Calculated properties

At the HSE06 on r2SCAN geometries level, an In atom (bonded to 5 O and 1 H; to 5 O without the defect; 2.04 Å from the defect) at interstitial H (charge -1; as H on metal; nearest metals In at 1.9 Å, In at 2.0 Å, Ga at 2.8 Å, Ga at 3.2 Å and In at 3.4 Å) in amorphous In-Ga-O with In:Ga = 3:1 (remark: such values missed their lab check, which had only other elements; a learned potential made the glass; usually not the lowest form at this charge) shows a ¹¹⁵In quadrupolar coupling constant C_Q of -174 MHz.

At the harmonic transition-state theory on RPBE//rev-vdW-DF2 level, cleavage of iodine from surface-bound SiI2, with SiI and I both staying adsorbed, on C54-TiSi2(111) terminated by silicon shows a lg(k_fwd/s⁻¹) at 200 °C of 9.0, a lg(k_fwd/s⁻¹) at 300 °C of 9.6, a lg(k_fwd/s⁻¹) at 400 °C of 10.1, a log10 of the reverse reaction rate per site in s⁻¹ at unit coverages and 300 °C of 9.0 and a log10 of the reactive sticking probability at 300 °C of 0.0.